Compound; Symmetry; Theory; Average QTAIM charge of K [e]; Average QTAIM charge of Os [e]; Average QTAIM charge of C [e]; Average QTAIM charge of O [e]; Average QTAIM charge of Br [e]
Br5CK2OOs; Pnma; r2SCAN+rVV10; 0.87; 1.11; 0.96; -1.21; -0.52